* CoBrF [Pmn2_1, #31]: r2SCAN+rVV10 density 4.57 g/cm³, energy above competing phases 161 meV/atom, cohesive energy 3.72 eV/atom
* MgRuO4 [I4_1md, #109]: DFT-r2SCAN bulk modulus 168 GPa
* K4MnCl6 (potassium hexachloromanganate(II)) [R-3c, #167]: r2SCAN+U+rVV10 bulk modulus 22 GPa
* SrAlC2 [C2/m, #12]: DFT-r2SCAN net moment 0.00 μB/atom